DFT results

At the optB88-vdW//r2SCAN+rVV10 level, H2 adsorbed on CH3-terminated a-SiO₂ (a proxy for SiOCH, with Si-CH₃ and OH coverages of 2.8 and 1.4 nm⁻², respectively) holding the species formed in O-H* + MoF₆ → O-MoF₅* + HF (1.45 nm² cell) (remark: not checked against measurements; one patch of a glass that a learned potential made; the slab may have a lower form) shows an E_ads of the molecule (negative = bound) of -0.15 eV.

At the optB88-vdW//r2SCAN+rVV10 level, tricarbonyl(trimethylenemethane)ruthenium adsorbed on a full inhibitor layer of acetylacetone (enol) (bound by Hacac + NH2* → C5H7O2* + NH3; 3.4 per nm²), less one molecule per cell, on amorphous Si₃N₄, surface groups: 4.3 NH₂/nm² + 4.3 NH/nm² (1.16 nm² cell) (remark: not checked against measurements; one patch of a glass that a learned potential made; the slab has a lower form) shows an E_ads of the molecule (negative = bound) of -0.90 eV.

According to RPBE//r2SCAN+rVV10, H2O adsorbed on a full inhibitor layer of trimethoxy(propyl)silane (bound by Si(nPr)(OMe)3 → SiC6H15O3* + ½ H2; 1.9 per nm²) on clean ruthenium (0001) surface (1.57 nm² cell) (remark: r2SCAN+rVV10 missed its lab check on layers' densities and losses) has an E_ads of the molecule (negative = bound) of 0.53 eV.

According to rev-vdW-DF2//r2SCAN+rVV10, tricarbonyl(trimethylenemethane)ruthenium adsorbed on a full inhibitor layer of acetic acid (bound by AcOH → C2H3O2* + ½ H2; 7.4 per nm²), less one molecule per cell, on bare W(110) (1.48 nm² cell) (remark: not checked against measurements) has an E_ads of the molecule (negative = bound) of -0.26 eV.